Crystal; Symmetry; Case; Theory; Remark; Result
Mg3ZnO4; Pm-3m; Al on Mg's site; r²SCAN with HSE06 band edges; -; "(+1/0) donor level above the valence band 4.17 eV; (+1/0) donor level below the conduction band 0.03 eV"
rhombohedral Cd4ZnS5; #160; sulfur on the cadmium site, site 3a at 0 0 0.2; r²SCAN with HSE06 band edges; -; "(+2/+1) double donor level above the valence band 0.21 eV; (+2/+1) double donor level below the conduction band 1.98 eV; (+1/0) donor level above the valence band 0.70 eV; (+1/0) donor level below the conduction band 1.50 eV; (0/-1) acceptor level above the valence band 1.72 eV; (0/-1) acceptor level below the conduction band 0.47 eV"
monoclinic zirconium dioxide; -; silicon substitutional on zirconium adjacent to an aluminum substitutional on zirconium; HSE; "the host may rearrange around Al_Zr–Si_Zr(+1); the host may rearrange around Al_Zr–Si_Zr(+2)"; "(+2/+1) double donor level above the valence band 0.40 eV; (+2/+1) double donor level below the conduction band 4.81 eV"
BaS2; C2/c; As on S's site; r²SCAN+rVV10 with HSE06 band edges; -; "(+1/0) donor level above the valence band 0.58 eV; (+1/0) donor level below the conduction band 2.12 eV; (0/-1) acceptor level above the valence band 1.52 eV; (0/-1) acceptor level below the conduction band 1.19 eV"